LDA gives a neutral Sb-on-Zr antisite (8-fold site) in Zr5Sb3 (space group P63/mcm) (48-atom cell, Sb-rich) (remark: doubtful: it includes the strain energy of another functional's geometry) a defect formation energy of 1.08 eV. r2SCAN gives the (1 1 0) surface of orthorhombic CoPt2Ni (space group Pmm2) (6.5 Å film) a mean NN distance of 2.547 Å, a z_max − z_min of the slab's atomic positions of 4.401 Å and a minimum atomic pair distance r_min of 2.529 Å. r2SCAN gives trigonal InSnSb (space group P3m1) an a-axis length of 4.337 Å, a lattice constant c of 5.441 Å, a crystal density of 6.657 g/cm³, a mean NN distance of 3.023 Å and a minimum atomic pair distance r_min of 2.979 Å. r2SCAN predicts that a neutral O_i center in monoclinic GaAl3N3P (space group Cm) (32-atom cell, from the pure elements) has a defect formation energy of -1.17 eV. PBEsol gives the (11-20) surface of trigonal RbLiRhF6 (space group P312) (5.3 Å film) an electron affinity of 6.75 eV. r2SCAN predicts that monoclinic Hf4ZnN2 (space group P2_1/m) has an a-axis length of 3.303 Å, a b lattice parameter of 11.42 Å and a lattice constant c of 5.763 Å. r2SCAN+SOC gives an As_Sn center (next to 2 Ge and 2 Si) in monoclinic Sn2Ge5Si (space group Pm) (25% As) an electronic density of states near the Fermi level (within about 0.4 eV) of 0.199 states/eV per atom. r2SCAN+SOC predicts that the (0 0 1) surface of orthorhombic PtPd8Sn2 (space group Immm) (17.8 Å film) has a computed E_gap of 0.00 eV. PET-OMAD-S (machine-learned potential) gives a Sn_Al center in tetragonal Ag2CuAl (space group P4mm) (1 in 8) a ΔE_sub of 0.91 eV. r2SCAN+SOC gives an In_Sc center in rhombohedral Sc2ZrN2 (space group R-3m) (1 in 14) a ΔE_sub of 1.74 eV. PET-MAD-S 1.6 (machine-learned potential) gives Li4Sr4Bi3Sb (space group I4mm) an isotropic aggregate VS of 2.188 km s⁻¹ and a Debye temperature from elastic constants of 233.5 K. PBEsol gives monoclinic Sn3Si8C3 (space group Cm) an electronic density of states near the Fermi level (within about 0.4 eV) of 0.206 states/eV per atom. HSE06 gives a Zr_In center in orthorhombic AgInSSe (space group I2_12_12_1) (1 in 8) a computed width of the largest electronic gap close to EF of 1.400 eV and a computed gap between the highest occupied and lowest unoccupied levels of 0.000 eV. SevenNet-l3i5 (machine-learned potential) gives tetragonal ScNb2Si2 (space group P4/mbm) a formation energy from the elements of -0.63 eV per atom. BEEF-vdW predicts that the (100) surface of RaBe2P2 (space group I4/mmm) (7.5 Å film) has an electron affinity of 3.96 eV. rVV10 gives a neutral Ge_Te center (site 10 of 10) in monoclinic Ge4Bi3InTe10 (space group Pm) (36-atom cell) (remark: doubtful: the average over energy may be far from the value at the Fermi level itself, and can even change the other way) an electronic density of states near the Fermi level (within about 0.4 eV) of 0.331 states/eV per atom. PBEsol gives Pt substituting for Au (site 2 of 3) in YPd4Au3 (space group Pmma) (1 in 12) a ΔE_sub of 0.08 eV. r2SCAN gives a neutral V_O center (site 2 of 3) in triclinic Ba2LaRuO6 (space group P-1) (30-atom cell) (remark: not the ground state) a net spin magnetization integrated over the cell of 7 μ_B and a maximum local spin moment of 1.553 μ_B. r2SCAN gives a neutral Sc vacancy (12-fold site) in Sc2Pd2Ge3 (space group P21/m) (28-atom cell) an electronic density of states near the Fermi level (within about 0.4 eV) of 0.443 states/eV per atom. r2SCAN predicts that Ni substituting for Fe in WFeCo2 (space group P4/mmm) (1 in 8) has an a-axis length of 3.539 Å, a lattice constant c of 3.608 Å, a ⟨dNN⟩ (dopant site, 12-fold coordination) of 2.527 Å and a volumetric strain based on volume per atom of 0.105 %. r2SCAN predicts that a neutral H_i center in tetragonal BaGa3Al4 (space group P4/mmm) (32-atom cell) has an electronic density of states near the Fermi level (within about 0.4 eV) of 0.218 states/eV per atom. r2SCAN predicts that a Hf_Nb center in cubic Nb3Cr3C (space group Fd-3m) (1 in 12) (remark: doubtful: the average over energy may be far from the value at the Fermi level itself, and can even change the other way) has an electronic density of states near the Fermi level (within about 0.4 eV) of 0.681 states/eV per atom. PBEsol predicts that the (0 1 0) surface of monoclinic Co3PdNi6 (space group P2_1/m) (7.0 Å film) has a surface energy per unit area of 2.58 J/m^2. PBEsol predicts that a neutral P_Pt center (next to 3 Sb) in trigonal La2Pt2SbP (space group P3m1) (24-atom cell) has an electronic density of states near the Fermi level (within about 0.4 eV) of 0.470 states/eV per atom. HSE06 predicts that the (10-10) surface of hexagonal YCuIn (space group P-62m) (19.3 Å film) has a work function φ of 3.35 eV. r2SCAN gives RbLi2AcSb2 (space group C2/m) a G_VRH of 20.42 GPa, a Young's modulus E in the Hill approximation of 48.39 GPa, a Poisson's ratio (Voigt–Reuss–Hill average) of 0.185, a polycrystalline longitudinal sound velocity of 3.286 km s⁻¹, an isotropic aggregate VS of 2.044 km s⁻¹ and a Debye temperature from elastic constants of 210.7 K. HSE06 predicts that a B_Ge center in monoclinic In2Ge2O7 (1 in 6) has an a-axis length of 6.682 Å, a b lattice parameter of 8.685 Å, a lattice constant c of 4.879 Å, a ⟨dNN⟩ (dopant site, 4-fold coordination) of 1.482 Å and a volumetric strain based on volume per atom of -3.171 %. OFR2 gives orthorhombic K2Li2SnTe4 (space group Fmm2) a computed E_gap of 1.14 eV. r2SCAN gives a neutral V_Si center (next to 1 Ge and 3 Sn) in rhombohedral Si4GeSn3 (space group R3) (32-atom cell, from the pure elements) a defect formation energy of 0.77 eV. N12-SX gives the (100) surface of Cu2GaAsSe4 (space group I-42m) (5.7 Å film) a computed minimum vertical band gap of 0.574 eV. PBEsol gives the (001) surface of V2TiO5 (space group Cmcm) (9.7 Å film) a surface energy per unit area of 1.17 J/m^2. r2SCAN+rVV10 gives AgAlTe2 (space group I-42d) a computed width of the largest electronic gap close to EF of 1.714 eV and a computed gap between the highest occupied and lowest unoccupied levels of 1.714 eV. Experimentally, AgAlTe2 (I-42d) has a band gap of 2.27 eV.